Calculated properties

According to PBEsol, a neutral Li vacancy in LiF (space group Fm-3m) (54-atom cell) has an average outward displacement of the defect's nearest neighbors of 0.101 Å and a largest host-atom relaxation distance of 0.102 Å.
According to PBE, a neutral silicon vacancy (V_Si) (next to 5 Si and 5 W) in ordered WGe0.5Si1.5 (space group Amm2, no. 38) (36-atom host supercell) has an average outward displacement of the defect's nearest neighbors of -0.026 Å and a largest host-atom relaxation distance of 0.154 Å.